compound	space group	case	functional	result
Cu	Fm-3m	solute Mg on the (111) surface, unreconstructed, with the A step (close-packed, with a square microfacet), on the vicinal (557) surface with terraces 12.4 Å wide, one Mg per 7.6 Å of step, with Mg in place of a step-edge Cu atom	DFT-PBEsol	height above the unrelaxed step edge 0.16 Å; offset from the unrelaxed step edge towards the lower terrace 0.16 Å; shortest Mg-Cu distance 2.61 Å
Al	Fm-3m	adsorbed atomic N on the (111) surface, unreconstructed, with the B step (close-packed, with a triangular microfacet), on the vicinal (332) surface with terraces 13.1 Å wide, one N per 8.5 Å of step, with N at the step, bonded to 2 Al of the step's edge and 1 Al of the step's foot	DFT-PBEsol	height above the unrelaxed step edge -0.11 Å; offset from the unrelaxed step edge towards the lower terrace 0.73 Å; shortest N-Al distance 1.83 Å
TiN	Fm-3m	adsorbed C* on the (100) facet, unreconstructed, with the step along [010], on the vicinal (501) surface with terraces 10.5 Å wide, one C per 8.4 Å of step, with C at the step, bonded to 1 N of the step's edge and 1 Ti of the terrace	DFT-PBEsol	height above the unrelaxed step edge 1.20 Å; offset from the unrelaxed step edge towards the lower terrace -0.34 Å; shortest C-N distance 1.29 Å
AlNi	Pm-3m	adsorbed C* on the (110) facet, unreconstructed, with the step along [1-11], on the vicinal (5 4 -1) surface with terraces 10.5 Å wide, one C per 9.9 Å of step, with C at the step, bonded to 1 Ni of the step's foot, 1 Al of the step's edge, 1 Al of the terrace and 1 Al of the step's foot	DFT-PBEsol	height above the unrelaxed step edge -0.69 Å; offset from the unrelaxed step edge towards the lower terrace 1.86 Å; shortest C-Ni distance 1.87 Å